DFT (r2SCAN) gives a nanosheet of aluminum nitride AlN a computed band-gap energy of 3.46 eV.
optB88-vdW predicts that the (110) surface of tetragonal ordered InP0.5As0.5 (I-42d, No. 122) (film thickness 8.6 Å) has an ionization potential of 5.13 eV.
DFT (PBE) gives the Hg(In) defect in CuPt-ordered In0.5Ga0.5As (1 of 7 replaced) a lattice parameter a of 4.207 Å, a lattice constant c of 20.87 Å, a doped-site bond distance d_avg, averaged over the 4 nearest neighbours of 2.637 Å and a volumetric strain based on volume per atom of -0.151 %.
r2SCAN+rVV10 predicts that the (111) surface of L12 Fe3Al (Pm-3m, No. 221) (film thickness 4.2 Å) has a total magnetic moment per atom of 1.91 μB/atom.
DFT (PBE) predicts that the V(W)^× defect in cubic WO3 (W-rich limit, 32-atom supercell) has a formation energy of 18.07 eV.
PBE+D3(BJ) predicts that rhombohedral ZnSiCS (R3m, No. 160) has a mean atomic volume of 15.4 Å³/atom.
PBE+D3(BJ) predicts that a nanosheet of monoclinic tantalum vanadium selenide Ta3VSe8 (C2/m, No. 12) (2-layer) has a ⟨dNN⟩ of 2.521 Å, a thickness between the outermost atoms of 9.706 Å and an average layer-to-layer distance of 6.307 Å.
DFT (r2SCAN) gives the (110) surface of CoNiCu2 (Pmmm) (4.1 Å film) (remark: doubtful: it includes the strain energy of another functional's geometry) an E_surf of 1.75 J/m^2.
hybrid DFT (HSE06) predicts that the (10-11) surface of beta-quartz BeF2 (film thickness 6.6 Å) has an ionization potential of 11.05 eV.
PET-OMAD-S (machine-learned potential) gives the Al(Ga)^× defect in rhombohedral AlGaNAs (R3m, No. 160) (28-atom cell, μi = μi(pure element)) a formation energy of -0.62 eV.
DFT (PBEsol) predicts that tetragonal RuZrCaSrO6 (I-4, No. 82) has a total magnetic moment per atom of 0.20 μB/atom.
rev-vdW-DF2 gives the C(N) defect in tetragonal ReNCl4 (I4, No. 79) (1 of 4 replaced) (remark: doubtful) a net magnetic moment of the simulation cell (spin only) of 0.342 Bohr magnetons and a highest spin magnetic moment among all atomic sites of 0.045 Bohr magnetons.
PET-OMat-S (machine-learned potential) gives the Vac(Mo)^× defect in hexagonal vanadium molybdenum nitride VMoN2 (P6_3/mmc, No. 194) (32-atom cell, μi = μi(pure element)) a formation energy of 1.74 eV.
HSEsol predicts that the (10-10) surface of wurtzite ZnSe (film thickness 3.4 Å) has a computed Eg (direct) of 3.340 eV. Experiment gives bulk ZnSe (wurtzite, P63mc) a band gap of 2.83 eV (300 K, direct).
DFT (PBE) gives triclinic ordered ScIn0.5Ga0.5Al2O6 (P1, No. 1) a computed band-gap energy of 3.58 eV.
r2SCAN+D4 gives a sheet of InAlS3 (Cm) (1 layer) (remark: doubtful) a CBM depth below vacuum of 5.14 eV.
PET-OMat-S (machine-learned potential) gives a neutral B-on-Ni antisite in YNi2B2C (I4/mmm) (30-atom cell, from the pure elements) a formation energy of 1.56 eV.
r2SCAN+D3(BJ) predicts that the (010) surface of monoclinic Ga2GeSiO7 (Cm, No. 8) (film thickness 8.1 Å) has a CBM depth below vacuum of 4.83 eV.
DFT (PBE) predicts that orthorhombic ordered Al0.75In0.25P0.5As0.25Sb0.25 (Pmm2, No. 25) (remark: doubtful) has a harmonic average of the effective mass of holes over crystal directions of 0.220 m0.
SCAN predicts that the (001) surface of monoclinic ordered Ge0.5Si0.5O2 (P2_1/c, No. 14) (film thickness 7.1 Å) has a computed band-gap energy of 3.57 eV.
DFT (PBEsol) gives monoclinic yttrium scandium nitride YScN2 (C2/m, No. 12) a minimum optical phonon frequency ω_min at the Γ point (imaginary modes negative) of 101.0 cm^-1.
vdW-DF2 predicts that a neutral Cu interstitial in Janus PtSSe (P3m1) (27-atom cell, from the pure elements) (remark: doubtful: it includes the strain energy of another functional's geometry) has a formation energy of 2.82 eV.
MACE-MPA-0 (machine-learned potential) predicts that monoclinic cadmium mercury zinc telluride CdHgZnTe3 (Cm, No. 8) (remark: without LO-TO splitting) has a top zone-centre optical mode of 159 cm^-1.
r2SCAN+rVV10 predicts that rhombohedral Ni2PtPdCo2Fe2 (R3m, No. 160) has a DOS within ~0.4 eV of EF of 1.067 states/eV per atom, a DOS spin polarization near EF of -71.41 % and a highest spin magnetic moment among all atomic sites of 3.065 Bohr magnetons.